When potassium metazirconate [Pnma] is calculated with an optimally tuned hybrid (PBE-based), the tuned short-range Fock exchange fraction α is 27.2 % and the spread of the Wannier function used for tuning is 1.20 Å².
We ran DFT-r2SCAN on Sc4Ba3O9 [R-3m] and found that its B0 is 131 GPa.